Relaxed structures from a DFT study of interstitial Ga at the 90° Shockley partial in Si (Fd-3m)

They can include metastable forms and reference structures, such as a clean host or a free molecule. Learned potentials proposed many of the starting structures, and made any amorphous part.

The defect in the dipole's cell (GaSi576, net moment 1 μB), relaxed in r2SCAN:
577
Lattice="18.8433 -18.9121 -0.0004 21.0148 18.9121 -0.0003 0 0 15.3992" pbc="T T T"
Si 16.451 -13.005 0.038
Si 23.084 -12.989 0.045
Si 18.666 -12.21 0.037
Si 25.255 -12.151 0.043
Si 11.924 -9.867 0.028
Si 18.633 -9.851 0
Si 25.227 -9.816 0
Si 7.474 -6.658 0.047
Si 9.705 -5.794 0.044
Si 31.838 -2.877 0.011
Si 30.654 3.408 0.002
Si 30.691 5.811 0.013
Si 32.933 6.641 0.034
Si 26.249 9.055 0.004
Si 21.786 9.844 -0.002
Si 28.488 9.856 0.029
Si 15.172 12.187 0.03
Si 21.762 12.203 0.028
Si 17.374 12.947 0.007
Si 23.975 12.995 0.041
Si 17.313 15.28 0.024
Si 21.011 -16.154 0.089
Si 16.551 -15.364 0.076
Si 9.697 -3.377 0.065
Si 5.078 -2.749 0.099
Si 38.106 -0.399 0.083
Si 35.903 0.394 0.075
Si 35.357 2.72 0.08
Si 8.645 2.9 0.13
Si 4.342 3.569 0.097
Si 23.884 15.354 0.076
Si 19.469 16.144 0.058
Si 4.752 -0.393 0.249
Si 2.498 0.401 0.17
Si 9.093 0.621 0.527
Ga 32.799 -0.573 1.25
Si 11.358 0.629 1.428
Si 28.869 -0.452 1.738
Si 15.733 -0.401 1.702
Si 19.882 -3.555 1.846
Si 13.145 -3.48 1.827
Si 15.443 -2.747 1.828
Si 22.115 -2.745 1.848
Si 22.355 -0.391 1.8
Si 17.991 0.391 1.772
Si 24.594 0.408 1.778
Si 18.272 2.74 1.829
Si 11.771 2.912 1.789
Si 20.507 3.543 1.847
Si 13.984 3.598 1.811
Si 15.265 -9.885 1.924
Si 21.946 -9.842 1.925
Si 28.521 -9.787 1.879
Si 17.501 -9.085 1.918
Si 24.143 -9.028 1.92
Si 30.737 -6.774 1.884
Si 17.541 -6.716 1.882
Si 24.167 -6.681 1.889
Si 13.08 -5.863 1.879
Si 19.774 -5.917 1.88
Si 26.373 -5.894 1.875
Si 32.904 -5.926 1.95
Si 26.457 -3.546 1.855
Si 28.679 -2.814 1.875
Si 24.936 2.749 1.858
Si 27.234 3.49 1.868
Si 14.047 5.937 1.851
Si 20.623 5.901 1.878
Si 27.317 5.867 1.902
Si 16.252 6.705 1.872
Si 22.855 6.696 1.89
Si 9.685 6.807 1.869
Si 16.278 9.05 1.907
Si 22.896 9.058 1.92
Si 11.906 9.819 1.879
Si 18.481 9.838 1.917
Si 25.127 9.845 1.933
Si 17.698 -16.155 2.002
Si 19.894 -15.354 2.006
Si 19.785 -12.998 1.965
Si 15.269 -12.273 1.953
Si 21.983 -12.198 1.964
Si 10.807 -9.037 1.952
Si 10.824 -6.631 1.956
Si 6.321 -5.888 1.976
Si 32.888 -3.564 2.031
Si 6.253 -3.516 2.012
Si 35.123 -2.909 1.988
Si 8.472 -2.652 2.026
Si 35.002 -0.584 1.978
Si 31.693 2.665 2.001
Si 5.441 2.769 2.031
Si 34.06 3.368 1.982
Si 7.567 3.665 2.042
Si 34.043 5.791 1.96
Si 7.507 5.997 1.973
Si 29.579 6.626 1.952
Si 29.6 9.029 1.953
Si 18.455 12.188 1.951
Si 25.11 12.215 1.962
Si 20.65 12.991 1.959
Si 20.556 15.346 1.994
Si 22.749 16.146 2.009
Si 1.435 -0.406 2.093
Si 39.044 0.399 2.07
Si 5.818 0.422 2.197
Si 30.976 0.414 2.345
Si 8.094 -0.313 2.386
Si 12.371 -0.307 3.423
Si 14.661 0.403 3.602
Si 12.025 -2.65 3.743
Si 19.054 -0.406 3.712
Si 25.569 -0.4 3.728
Si 27.785 0.346 3.664
Si 21.299 0.404 3.734
Si 14.988 2.748 3.729
Si 10.77 3.762 3.739
Si 18.623 -9.86 3.846
Si 25.222 -9.822 3.848
Si 14.158 -9.066 3.844
Si 20.838 -9.062 3.843
Si 27.418 -9.043 3.806
Si 14.191 -6.682 3.807
Si 20.867 -6.704 3.81
Si 27.417 -6.723 3.797
Si 29.636 -6.043 3.798
Si 16.443 -5.914 3.801
Si 23.079 -5.9 3.808
Si 29.646 -3.736 3.795
Si 16.542 -3.549 3.76
Si 23.174 -3.546 3.778
Si 18.8 -2.76 3.768
Si 25.388 -2.754 3.772
Si 28.301 2.675 3.822
Si 21.585 2.754 3.774
Si 17.21 3.537 3.757
Si 23.842 3.55 3.786
Si 17.316 5.894 3.793
Si 23.956 5.911 3.816
Si 10.776 6.068 3.781
Si 12.994 6.743 3.781
Si 19.534 6.689 3.807
Si 26.209 6.681 3.83
Si 19.573 9.045 3.839
Si 12.998 9.064 3.804
Si 15.19 9.85 3.829
Si 21.786 9.843 3.85
Si 21.011 -16.156 3.937
Si 16.523 -15.377 3.906
Si 16.434 -13.016 3.881
Si 23.082 -12.993 3.894
Si 18.653 -12.221 3.88
Si 25.253 -12.156 3.891
Si 11.921 -9.871 3.871
Si 7.475 -6.659 3.896
Si 9.706 -5.795 3.893
Si 9.7 -3.377 3.914
Si 5.078 -2.751 3.948
Si 35.314 2.719 3.908
Si 4.342 3.567 3.945
Si 30.677 5.824 3.914
Si 32.927 6.635 3.885
Si 26.248 9.059 3.857
Si 28.488 9.856 3.88
Si 15.16 12.191 3.867
Si 21.762 12.202 3.881
Si 17.359 12.956 3.894
Si 23.976 12.993 3.892
Si 23.885 15.352 3.927
Si 19.446 16.147 3.929
Si 31.752 -2.813 3.98
Si 37.932 -0.41 3.983
Si 2.505 0.401 4.018
Si 35.643 0.367 4.018
Si 8.646 2.899 3.979
Si 30.629 3.425 3.953
Si 17.294 15.292 3.959
Si 4.757 -0.394 4.097
Si 9.096 0.621 4.376
Si 31.095 -0.585 4.474
Si 11.36 0.63 5.277
Si 28.906 -0.646 5.437
Si 15.731 -0.401 5.555
Si 17.988 0.39 5.631
Si 11.771 2.913 5.639
Si 28.516 -9.791 5.728
Si 30.73 -6.781 5.729
Si 17.55 -6.702 5.732
Si 24.143 -6.71 5.737
Si 13.082 -5.864 5.728
Si 19.781 -5.91 5.732
Si 26.345 -5.946 5.722
Si 19.885 -3.551 5.7
Si 26.387 -3.617 5.701
Si 13.146 -3.481 5.676
Si 28.591 -2.937 5.698
Si 15.444 -2.748 5.679
Si 22.117 -2.745 5.704
Si 22.342 -0.391 5.674
Si 24.573 0.415 5.669
Si 18.271 2.739 5.681
Si 24.924 2.757 5.72
Si 20.506 3.543 5.702
Si 27.215 3.509 5.743
Si 13.984 3.598 5.662
Si 14.046 5.937 5.702
Si 20.622 5.901 5.73
Si 16.251 6.708 5.718
Si 22.854 6.696 5.745
Si 9.683 6.804 5.718
Si 11.899 9.815 5.727
Si 17.681 -16.155 5.839
Si 19.881 -15.359 5.847
Si 13.082 -13.028 5.813
Si 19.776 -13.004 5.811
Si 15.309 -12.222 5.803
Si 21.974 -12.208 5.811
Si 15.286 -9.851 5.773
Si 21.934 -9.855 5.773
Si 17.517 -9.065 5.767
Si 10.809 -9.038 5.801
Si 24.129 -9.049 5.769
Si 10.827 -6.632 5.805
Si 32.907 -5.968 5.8
Si 6.322 -5.889 5.826
Si 34.165 3.513 5.837
Si 27.31 5.882 5.763
Si 7.505 5.996 5.822
Si 29.568 6.651 5.826
Si 29.597 9.045 5.814
Si 16.275 9.054 5.75
Si 22.896 9.058 5.772
Si 18.481 9.832 5.771
Si 25.127 9.845 5.786
Si 18.455 12.178 5.81
Si 25.111 12.215 5.813
Si 20.647 12.993 5.808
Si 20.558 15.349 5.847
Si 32.848 -3.634 5.863
Si 6.255 -3.517 5.86
Si 34.99 -2.779 5.852
Si 8.474 -2.652 5.874
Si 1.423 -0.406 5.921
Si 39.025 0.4 5.893
Si 31.93 2.682 5.864
Si 5.442 2.768 5.88
Si 7.567 3.664 5.891
Si 22.751 16.146 5.857
Si 34.579 -0.437 5.969
Si 5.823 0.422 6.043
Si 8.098 -0.313 6.234
Si 32.3 0.349 6.194
Si 12.37 -0.307 7.273
Si 27.991 0.312 7.42
Si 25.707 -0.399 7.534
Si 14.658 0.403 7.454
Si 27.418 -6.728 7.649
Si 29.639 -6.05 7.648
Si 29.641 -3.746 7.632
Si 16.544 -3.546 7.613
Si 23.187 -3.537 7.633
Si 18.803 -2.757 7.623
Si 12.026 -2.651 7.592
Si 25.406 -2.746 7.622
Si 19.052 -0.404 7.572
Si 21.298 0.404 7.602
Si 14.986 2.748 7.58
Si 28.372 2.66 7.632
Si 21.584 2.754 7.631
Si 17.206 3.537 7.606
Si 23.841 3.551 7.649
Si 10.77 3.763 7.59
Si 17.314 5.894 7.639
Si 10.775 6.068 7.632
Si 12.993 6.746 7.632
Si 16.453 -12.996 7.732
Si 23.08 -12.993 7.742
Si 18.667 -12.208 7.732
Si 25.252 -12.157 7.741
Si 11.925 -9.858 7.726
Si 18.633 -9.848 7.698
Si 25.22 -9.824 7.698
Si 14.164 -9.057 7.695
Si 20.847 -9.054 7.694
Si 27.417 -9.047 7.658
Si 7.475 -6.653 7.749
Si 14.193 -6.676 7.659
Si 20.876 -6.696 7.662
Si 16.446 -5.91 7.653
Si 23.089 -5.892 7.66
Si 9.708 -5.795 7.742
Si 30.704 5.802 7.745
Si 23.955 5.911 7.671
Si 19.532 6.687 7.658
Si 26.207 6.684 7.69
Si 32.942 6.655 7.738
Si 19.573 9.041 7.69
Si 12.996 9.067 7.654
Si 26.248 9.061 7.712
Si 15.194 9.84 7.68
Si 21.785 9.844 7.698
Si 28.487 9.865 7.737
Si 15.167 12.174 7.716
Si 21.762 12.203 7.727
Si 17.347 12.99 7.725
Si 23.976 12.995 7.739
Si 21.006 -16.155 7.78
Si 16.554 -15.356 7.763
Si 9.701 -3.378 7.763
Si 31.774 -2.876 7.803
Si 5.082 -2.749 7.795
Si 37.966 -0.401 7.818
Si 2.502 0.402 7.849
Si 35.709 0.396 7.839
Si 35.356 2.751 7.767
Si 8.645 2.9 7.829
Si 30.71 3.39 7.764
Si 4.339 3.567 7.791
Si 17.258 15.342 7.765
Si 23.889 15.354 7.774
Si 19.434 16.153 7.768
Si 4.755 -0.393 7.937
Si 31.33 -0.597 8.183
Si 9.099 0.622 8.224
Si 11.36 0.63 9.126
Si 29.097 -0.6 9.239
Si 15.726 -0.4 9.408
Si 26.438 -3.575 9.549
Si 13.145 -3.479 9.528
Si 28.657 -2.885 9.539
Si 15.442 -2.747 9.531
Si 22.406 -0.391 9.509
Si 17.982 0.393 9.484
Si 24.672 0.399 9.49
Si 18.265 2.743 9.532
Si 11.77 2.913 9.489
Si 13.982 3.6 9.512
Si 15.293 -9.842 9.624
Si 21.946 -9.843 9.624
Si 28.517 -9.791 9.581
Si 17.524 -9.058 9.619
Si 24.142 -9.034 9.62
Si 30.735 -6.776 9.584
Si 17.556 -6.696 9.583
Si 24.164 -6.69 9.588
Si 32.92 -5.98 9.648
Si 13.082 -5.86 9.58
Si 19.788 -5.904 9.583
Si 26.37 -5.914 9.572
Si 19.894 -3.545 9.552
Si 22.13 -2.74 9.556
Si 24.962 2.747 9.558
Si 20.501 3.543 9.553
Si 27.266 3.478 9.571
Si 14.045 5.939 9.553
Si 20.62 5.899 9.58
Si 27.33 5.86 9.603
Si 16.252 6.701 9.568
Si 22.849 6.699 9.594
Si 9.682 6.805 9.569
Si 16.279 9.044 9.598
Si 22.895 9.061 9.621
Si 11.9 9.819 9.581
Si 18.479 9.842 9.612
Si 25.124 9.851 9.635
Si 18.452 12.194 9.64
Si 17.704 -16.146 9.691
Si 19.898 -15.349 9.7
Si 13.095 -13.018 9.664
Si 19.788 -12.994 9.662
Si 15.32 -12.212 9.654
Si 21.985 -12.197 9.662
Si 10.812 -9.032 9.654
Si 10.826 -6.627 9.657
Si 6.321 -5.883 9.676
Si 32.869 -3.65 9.703
Si 6.256 -3.513 9.709
Si 35.006 -2.769 9.693
Si 8.476 -2.651 9.723
Si 39.063 0.41 9.724
Si 31.968 2.662 9.699
Si 5.438 2.769 9.728
Si 34.187 3.524 9.686
Si 7.565 3.665 9.74
Si 7.505 5.996 9.673
Si 29.588 6.632 9.661
Si 29.605 9.035 9.658
Si 25.111 12.219 9.661
Si 20.649 12.994 9.653
Si 20.557 15.349 9.683
Si 22.751 16.148 9.7
Si 1.446 -0.402 9.763
Si 34.688 -0.414 9.794
Si 5.825 0.423 9.885
Si 32.427 0.331 9.967
Si 8.099 -0.312 10.08
Si 12.364 -0.307 11.125
Si 28.122 0.295 11.29
Si 14.653 0.404 11.304
Si 12.023 -2.65 11.444
Si 19.069 -0.403 11.41
Si 25.789 -0.39 11.385
Si 21.324 0.402 11.43
Si 14.984 2.748 11.43
Si 10.768 3.761 11.44
Si 18.64 -9.842 11.548
Si 25.227 -9.815 11.55
Si 14.168 -9.054 11.546
Si 20.854 -9.047 11.545
Si 27.423 -9.034 11.509
Si 14.195 -6.673 11.51
Si 20.885 -6.689 11.512
Si 27.43 -6.711 11.501
Si 29.648 -6.021 11.501
Si 16.449 -5.907 11.503
Si 23.1 -5.883 11.51
Si 29.668 -3.71 11.491
Si 16.546 -3.544 11.462
Si 23.211 -3.527 11.482
Si 18.806 -2.755 11.47
Si 25.437 -2.731 11.472
Si 28.403 2.654 11.486
Si 21.592 2.753 11.471
Si 17.204 3.54 11.459
Si 23.851 3.546 11.479
Si 17.313 5.897 11.494
Si 23.959 5.908 11.511
Si 10.774 6.067 11.482
Si 12.991 6.748 11.484
Si 19.531 6.688 11.504
Si 26.211 6.679 11.522
Si 19.573 9.042 11.53
Si 12.996 9.07 11.507
Si 15.2 9.826 11.528
Si 21.785 9.844 11.547
Si 21.013 -16.151 11.635
Si 16.57 -15.347 11.613
Si 16.463 -12.989 11.583
Si 23.084 -12.988 11.594
Si 18.676 -12.201 11.583
Si 25.256 -12.15 11.592
Si 11.93 -9.855 11.577
Si 7.474 -6.653 11.595
Si 9.706 -5.793 11.594
Si 9.698 -3.377 11.616
Si 31.812 -2.861 11.634
Si 5.082 -2.748 11.643
Si 35.378 2.757 11.615
Si 30.737 3.383 11.597
Si 4.344 3.572 11.644
Si 30.719 5.798 11.587
Si 32.952 6.659 11.588
Si 26.249 9.059 11.553
Si 28.487 9.864 11.577
Si 15.18 12.155 11.558
Si 21.764 12.203 11.573
Si 17.357 12.982 11.568
Si 23.977 12.995 11.588
Si 17.28 15.332 11.596
Si 23.89 15.354 11.619
Si 19.452 16.15 11.611
Si 38.035 -0.398 11.653
Si 2.525 0.408 11.691
Si 35.808 0.411 11.658
Si 8.642 2.9 11.679
Si 4.769 -0.391 11.783
Si 31.427 -0.557 11.93
Si 9.089 0.621 12.077
Si 11.353 0.63 12.978
Si 29.162 -0.581 13.215
Si 15.73 -0.4 13.251
Si 22.41 -0.389 13.347
Si 17.988 0.392 13.322
Si 24.675 0.402 13.315
Si 11.768 2.912 13.339
Si 28.519 -9.786 13.43
Si 30.735 -6.76 13.438
Si 17.558 -6.695 13.433
Si 24.169 -6.684 13.44
Si 13.081 -5.862 13.43
Si 19.79 -5.902 13.431
Si 26.375 -5.903 13.424
Si 26.452 -3.562 13.408
Si 13.144 -3.48 13.377
Si 19.899 -3.543 13.398
Si 28.677 -2.871 13.415
Si 15.442 -2.747 13.379
Si 22.137 -2.738 13.4
Si 18.271 2.741 13.379
Si 24.951 2.75 13.396
Si 20.507 3.544 13.396
Si 27.243 3.491 13.393
Si 13.981 3.598 13.362
Si 14.046 5.937 13.402
Si 20.622 5.902 13.427
Si 27.322 5.868 13.44
Si 16.25 6.707 13.424
Si 22.854 6.696 13.439
Si 9.684 6.808 13.42
Si 11.899 9.831 13.432
Si 17.703 -16.146 13.548
Si 13.104 -13.013 13.516
Si 19.788 -12.993 13.515
Si 15.327 -12.209 13.506
Si 21.985 -12.195 13.514
Si 15.296 -9.841 13.476
Si 21.948 -9.84 13.475
Si 17.526 -9.057 13.469
Si 10.81 -9.036 13.504
Si 24.144 -9.029 13.471
Si 10.826 -6.63 13.508
Si 32.935 -6 13.488
Si 6.32 -5.887 13.526
Si 32.909 -3.68 13.512
Si 35.04 -2.798 13.53
Si 31.988 2.69 13.542
Si 34.209 3.531 13.539
Si 7.506 5.998 13.523
Si 29.577 6.643 13.488
Si 29.6 9.04 13.498
Si 16.277 9.053 13.459
Si 22.895 9.058 13.469
Si 18.484 9.829 13.457
Si 25.126 9.845 13.482
Si 18.463 12.174 13.478
Si 25.11 12.215 13.511
Si 20.655 12.989 13.502
Si 20.569 15.344 13.528
Si 22.76 16.147 13.548
Si 19.898 -15.347 13.555
Si 6.251 -3.515 13.561
Si 8.471 -2.651 13.575
Si 1.482 -0.4 13.607
Si 34.826 -0.436 13.592
Si 39.12 0.418 13.559
Si 5.439 2.77 13.581
Si 7.566 3.666 13.592
Si 5.813 0.423 13.746
Si 32.634 0.396 13.652
Si 8.09 -0.312 13.936
Si 31.058 -0.675 14.966
Si 12.368 -0.307 14.973
Si 27.981 0.336 15.122
Si 14.658 0.403 15.151
Si 16.543 -3.548 15.31
Si 23.2 -3.531 15.332
Si 18.802 -2.758 15.315
Si 12.023 -2.65 15.293
Si 25.421 -2.729 15.324
Si 19.062 -0.405 15.252
Si 25.7 -0.382 15.258
Si 21.313 0.403 15.265
Si 14.987 2.748 15.278
Si 28.334 2.679 15.321
Si 21.591 2.753 15.318
Si 17.208 3.538 15.306
Si 23.851 3.544 15.327
Si 10.769 3.763 15.29
Si 17.316 5.895 15.343
Si 10.776 6.069 15.331
Si 12.994 6.747 15.331
Si 14.16 -9.063 15.396
Si 20.848 -9.052 15.395
Si 27.423 -9.033 15.359
Si 14.192 -6.68 15.36
Si 20.879 -6.694 15.361
Si 27.425 -6.709 15.352
Si 29.643 -6.019 15.364
Si 16.444 -5.912 15.351
Si 23.094 -5.886 15.359
Si 29.671 -3.705 15.37
Si 23.959 5.907 15.361
Si 19.533 6.69 15.355
Si 26.213 6.675 15.373
Si 19.572 9.047 15.386
Si 12.999 9.069 15.352
Si 15.194 9.847 15.391
